Simulation summary

Crystal & System & Theory & Remark & Result \\
\hline
SiO₂(101) surface (α-cristobalite) bearing 4.9 OH/nm² as single silanols & reaction O-Zr(NMe2)3* + H2O → O-Zr(NMe2)2(OH)* + HNMe2 (co-reactant's ligand exchange; following O-H* + Zr(NMe2)4 → O-Zr(NMe2)3* + HNMe2; the grafted Zr is bonded to one O and one OH of the surface), A = 1.63 nm² per surface cell & ωB97M-V//r2SCAN+rVV10 & not checked against measurements; other bonds change too; the starting surface has a lower form & E_rxn (separated products vs. separated reactants) -1.65 eV; product-complex energy relative to the separated reactants (products adsorbed, not yet desorbed) -1.42 eV \\
dissociation of adsorbed C₂H₅ into CH₃CH* and H* on Si-terminated NiSi₂(111) & - & rev-vdW-DF2 & not checked against measurements & reaction energy E_rxn, non-interacting separate adsorbates 1.03 eV \\
reaction Ir(Me-amd)(CO)2* → Ir(CH3NC(CH2)NCH3)(CO)2* + H* on Si-terminated IrSi(011) (axes b < a < c) & Me-amd: N,N'-dimethylacetamidinate & r2SCAN+rVV10//rev-vdW-DF2 & this method puts whole depositions too far uphill & reaction energy E_rxn, non-interacting separate adsorbates -0.03 eV \\
AlHF(ads) → AlF(ads) + H(ads) on NiAl(110) with mixed Al/Ni termination & - & rev-vdW-DF2 & this method puts whole depositions too far uphill & reaction energy E_rxn, non-interacting separate adsorbates -0.18 eV \\
TiH(NH₂)F(ads) → TiH(NH₂)(ads) + F(ads) on TiN(100) with mixed N/Ti termination & - & r2SCAN+rVV10//rev-vdW-DF2 & this method puts whole depositions too far uphill & reaction energy E_rxn, non-interacting separate adsorbates 0.98 eV \\
Pt(PF₃)(ads) → Pt(ads) + PF₃(ads) on PtSi(011) (Si termination, axis order b < a < c) & - & RPBE//rev-vdW-DF2 & this method puts whole depositions too far uphill & reaction energy E_rxn, non-interacting separate adsorbates 2.00 eV \\
hydroxylated m-ZrO₂(1̄11) surface (4.5 bridging OH/nm²) & reaction O-H* + Hf(NMe2)4 → O-Hf(NMe2)3* + HNMe2 (Hf(NMe2)4 = tetrakis(dimethylamido)hafnium), A = 1.33 nm² per cell & rev-vdW-DF2//r2SCAN+rVV10 & not checked against measurements; the gaseous product is hardly bound there & ΔE_rxn (separated reactants → adsorbed products) -2.60 eV \\
reaction Al(CH2CHCH2)(N(CH3)2)2* → Al(N(CH3)2)2* + CH2CHCH2* on Al/Rh-terminated RhAl(110) & - & optB88-vdW//rev-vdW-DF2 & this method puts whole depositions too far uphill & reaction energy E_rxn, non-interacting separate adsorbates -0.26 eV \\